Simulation summary

Formula, Symmetry, System, Theory, Remark, Result
BiAgF4, "I4_1/amd, No. 141", "+2.4% biaxial strain parallel to (001), zero out-of-plane strain", HSE06, -, mean distance to the nearest neighbour 2.442 Å; shortest distance from F to its first shell of neighbours 2.405 Å; longest distance from F to its first shell of neighbours 2.953 Å
RbNa3Te2, P-3m1, on the lattice of RbAg3Te2, r²SCAN, -, mean distance to the nearest neighbour 2.972 Å; mean distance from the Na site to its 6 nearest neighbours 2.915 Å
Mg2GeSiAs4, "I-4, No. 82", at the lattice parameters of Mg2SnSiAs4, r²SCAN, -, mean distance to the nearest neighbour 2.477 Å; mean distance from the Ge site to its 4 nearest neighbours 2.486 Å
BaGeAs2O8, "C2/m, No. 12", -0.5% equibiaxial strain in (001), HSE06, doubtful: two programs disagree under PBEsol, mean distance to the nearest neighbour 1.779 Å; shortest distance from As to its first shell of neighbours 1.655 Å; longest distance from As to its first shell of neighbours 1.702 Å
Rh4Sn3Pb5, P-43m, "+2.4% uniaxial strain along [110], other dimensions held", r²SCAN, -, mean distance to the nearest neighbour 2.815 Å; shortest distance from Pb to its first shell of neighbours 2.769 Å; longest distance from Pb to its first shell of neighbours 3.303 Å
NbGaBa2O6, "Fm-3m, No. 225", "+3% biaxial strain parallel to (111), zero out-of-plane strain", r²SCAN, -, mean distance to the nearest neighbour 2.205 Å; shortest distance from Nb to its first shell of neighbours 2.029 Å; longest distance from Nb to its first shell of neighbours 2.029 Å
Sn2BaO3, "C2/c, No. 15", +1.5% [001]/[010] shear strain, r²SCAN, -, mean distance to the nearest neighbour 2.161 Å; shortest distance from Ba to its first shell of neighbours 2.628 Å; longest distance from Ba to its first shell of neighbours 2.712 Å
GaAuV, "P-62m, No. 189", at the lattice parameters of VIrGa, r²SCAN, -, mean distance to the nearest neighbour 2.565 Å; mean distance from the Au site to its 11 nearest neighbours 2.654 Å